Simulation summary

| compound | system | theory | remark | equilibrium defect charge state across the full band gap of GaN [e] |
|---|---|---|---|---|
| vacant O site near the boundary between HfO2 and GaN(0001) | 3.7 Å from the Ga-face GaN (0001) interface (interface 1) into the amorphous HfO2, bonded to 3 Hf | r2SCAN | one site in one model; shallow levels aren't counted; includes a wider rearrangement of the stack; a lower structure may be missing | 2 |